Simulation summary

When Te3SeO8 in P-1 is calculated with r2SCAN+D4, the theoretical Eg is 3.22 eV.
When glaserite-type MoTl2O4 in #164 is calculated with HSE06, the theoretical Eg is 4.07 eV.
We ran GGA-PBE on AlFeNa2O4 in #7 and found that its theoretical Eg is 1.82 eV.
When CaPtO3 in Cmcm is calculated with HSE06, the theoretical Eg is 3.09 eV.
When BeLi2F4 in #173 is calculated with DD-r2SCANH, the theoretical Eg is 14.09 eV.
When InZr2H in #140 is calculated with r²SCAN, the theoretical Eg is 0.00 eV.
When TlRbTe2 in #140 is calculated with HSE06, the theoretical Eg is 0.86 eV.
When ThInF7 in #5 is calculated with HSE06, the theoretical Eg is 7.05 eV.
We ran HSE06 on ordered W0.5Mo0.5O3 in #13 and found that its theoretical Eg is 2.63 eV.
When Co5Se4 in #99 is calculated with r²SCAN, the theoretical Eg is 0.00 eV.
We ran r2SCAN+U on Co2O5P in #58 and found that its theoretical Eg is 0.37 eV.
When zinc-blende CdS in F-43m is calculated with DD-RSH-CAM with spin-orbit coupling, the theoretical Eg is 2.66 eV. Experimentally, it has a band gap of 2.42 eV (sphalerite, 298 K).
We ran r2SCAN+rVV10 on PdCl3 in #71 and found that its theoretical Eg is 0.00 eV.
When Mn3SrBaAs4 in #38 is calculated with HSE06, the theoretical Eg is 0.41 eV.
When UScBa2O6 in #225 is calculated with r2SCAN+U, the theoretical Eg is 2.75 eV.
When LuHBr2 in #194 is calculated with HSE06, the theoretical Eg is 4.65 eV.